| Formula | System | Method | Band composition (share of the assigned motion) [%] |
|---|---|---|---|
| α-cristobalite SiO2(101) with a single-silanol density of 4.9 nm⁻² | band of the rock of CH3 bonded to Si (mixed with the antisymmetric Si-C stretch of CH3 bonded to Si; the 2nd highest in wavenumber of 3 such; 2 modes per cell) at the reacting site before the step O-SiMe3* + AlCl3 → O-AlCl2* + SiMe3Cl (earlier: SiMe3(NMe2) binds at O-H and loses NMe2 as HNMe2), 1.6 nm² cell | r²SCAN+rVV10 | 57 |